Calculated properties

orthorhombic CoPdNi in Imm2, +1.6% biaxial strain in the (001) plane, other dimensions held / DFT (PBEsol) / density of states within about 0.2 eV of the Fermi level: 0.979 states/eV per atom / mean Fermi velocity: 3.057 10⁵ m/s / spin polarisation near the Fermi level: -70.02 % / largest spin moment on one atom: 1.887 μB / magnetocrystalline anisotropy (positive for an easy axis): 0.012 meV/atom / magnetocrystalline anisotropy per volume (positive for an easy axis): 0.159 MJ/m³
orthorhombic Ca4Pt4AlCd in Pmmm / DFT (r2SCAN) (remark: doubtful) / density of states within about 0.2 eV of the Fermi level: 0.340 states/eV per atom
KErO2 in R-3m, +1.6% uniaxial strain along [0001] / DFT (LDA) (remark: doubtful) / density of states within about 0.2 eV of the Fermi level: 2.122 states/eV per atom
monoclinic CoPt3Cu4 in C2/m / DFT (PBEsol) / density of states within about 0.2 eV of the Fermi level: 0.746 states/eV per atom / spin polarisation near the Fermi level: -51.43 % / largest spin moment on one atom: 1.683 μB
tetragonal La2PtO4 in I4/mmm / DFT (r2SCAN) / density of states within about 0.2 eV of the Fermi level: 0.162 states/eV per atom
ZrSi in Cmmm / optB88-vdW / density of states within about 0.2 eV of the Fermi level: 0.453 states/eV per atom / mean Fermi velocity: 4.414 10⁵ m/s
LaScPtCoZn4 in Amm2 / r2SCAN+rVV10 / density of states within about 0.2 eV of the Fermi level: 0.551 states/eV per atom
tetragonal CoGe2 in I4/mmm / hybrid DFT (HSE06) / density of states within about 0.2 eV of the Fermi level: 0.389 states/eV per atom / mean Fermi velocity: 7.202 10⁵ m/s / shear modulus (Hill average): 42.58 GPa / Young's modulus (Hill average): 115.8 GPa / energy relative to the I4/mcm structure: 320.5 meV/atom / Poisson's ratio (Hill average): 0.359
cubic BaCaTaNbO6 in F-43m / DFT (r2SCAN) / density of states within about 0.2 eV of the Fermi level: 0.264 states/eV per atom
cubic Fe4Ti3Si in Im-3m, at 15 GPa / rSCAN / density of states within about 0.2 eV of the Fermi level: 0.112 states/eV per atom
orthorhombic La4PtZn2Pd in Pmm2 / HSE12s / density of states within about 0.2 eV of the Fermi level: 0.884 states/eV per atom
tetragonal TaZnAl2 in I4/mmm / HSE12s / density of states within about 0.2 eV of the Fermi level: 0.313 states/eV per atom / mean Fermi velocity: 6.137 10⁵ m/s / shear modulus (Hill average): 98.34 GPa / Young's modulus (Hill average): 238.7 GPa / elastic constant C11: 219.2 GPa / elastic constant C12: 135.4 GPa
trigonal BaIrPtO6 in P312 / OFR2 / density of states within about 0.2 eV of the Fermi level: 0.388 states/eV per atom / spin polarisation near the Fermi level: -3.44 % / largest spin moment on one atom: 1.138 μB
tetragonal U2PdC2 in I4/mmm / MGGAC / density of states within about 0.2 eV of the Fermi level: 1.607 states/eV per atom / spin polarisation near the Fermi level: 79.72 % / largest spin moment on one atom: 1.560 μB
trigonal PbGe3C2 in P3m1, -1.5% biaxial strain in the (11-20) plane / MS0 / density of states within about 0.2 eV of the Fermi level: 0.094 states/eV per atom / energy relative to the unstrained cell: 4.955 meV/atom / mean in-plane stress, positive in tension: -3.078 GPa
tetragonal Rb2Al2PbSn in P4mm, +6.75% shear strain between [110] and [001] / DFT (r2SCAN) (remark: doubtful) / density of states within about 0.2 eV of the Fermi level: 0.148 states/eV per atom
trigonal ScNbInC in P-3m1 / r2SCAN+SOC / density of states within about 0.2 eV of the Fermi level: 0.387 states/eV per atom
monoclinic Sr2RuCoO6 in C2/m / MVS / density of states within about 0.2 eV of the Fermi level: 1.073 states/eV per atom
rhombohedral Y4Zn3In in R-3m, +2% biaxial strain in the (11-20) plane, other dimensions held / DFT (r2SCAN) / density of states within about 0.2 eV of the Fermi level: 0.758 states/eV per atom / energy relative to the unstrained cell: 8.339 meV/atom / mean in-plane stress, positive in tension: 2.837 GPa
tetragonal ScPd8 in I4/mmm / DFT (PBEsol) / density of states within about 0.2 eV of the Fermi level: 1.079 states/eV per atom / shear modulus (Hill average): 63.77 GPa / Young's modulus (Hill average): 171.8 GPa / elastic constant C11: 295.0 GPa / elastic constant C12: 103.4 GPa / elastic constant C13: 163.8 GPa
Sc2Pd2Pb in P4/mbm, +1.5% biaxial strain in the (110) plane / DFT (PBEsol) / density of states within about 0.2 eV of the Fermi level: 0.551 states/eV per atom / mean in-plane stress, positive in tension: 2.168 GPa
orthorhombic TiTa4 in Fmmm / DFT (r2SCAN) / density of states within about 0.2 eV of the Fermi level: 1.426 states/eV per atom
MnFe4Pd2Ni in P4/mmm, +1.2% uniaxial strain along [100] / DFT (r2SCAN) / density of states within about 0.2 eV of the Fermi level: 0.642 states/eV per atom / spin polarisation near the Fermi level: -58.78 % / largest spin moment on one atom: 3.569 μB / energy relative to the unstrained cell: 1.354 meV/atom / uniaxial stress, positive in tension: 2.453 GPa
hexagonal Mo2Ir3Co3 in P-6m2 / DFT (r2SCAN) / density of states within about 0.2 eV of the Fermi level: 0.466 states/eV per atom / spin polarisation near the Fermi level: 2.16 % / largest spin moment on one atom: 1.484 μB
ZrTiMoN3 in I4mm / WC / density of states within about 0.2 eV of the Fermi level: 0.494 states/eV per atom
Ti4CrC2N3 in I4mm / HSEsol (remark: not the ground state) / density of states within about 0.2 eV of the Fermi level: 0.245 states/eV per atom / spin polarisation near the Fermi level: 11.48 % / largest spin moment on one atom: 2.352 μB
NiO, sheet / DFT (PBEsol) / density of states within about 0.2 eV of the Fermi level: 0.703 states/eV per atom / spin polarisation near the Fermi level: -38.33 % / largest spin moment on one atom: 0.851 μB
cubic UPdAu4 in F-43m / PBEsol+SOC / density of states within about 0.2 eV of the Fermi level: 1.984 states/eV per atom
L10 VPt / LDA (VWN) / density of states within about 0.2 eV of the Fermi level: 0.722 states/eV per atom / mean Fermi velocity: 4.460 10⁵ m/s
Ba2TcSe4 in I4/mmm / DFT (r2SCAN) / density of states within about 0.2 eV of the Fermi level: 0.577 states/eV per atom
tetragonal FeAlGe in P4_2/mmc / r2SCAN+SOC / density of states within about 0.2 eV of the Fermi level: 0.547 states/eV per atom / energy relative to the P4/nmm structure: 91.46 meV/atom
orthorhombic WAs2 in Cmc2_1, -1.5% uniaxial strain along [001] / r2SCAN-L / density of states within about 0.2 eV of the Fermi level: 0.202 states/eV per atom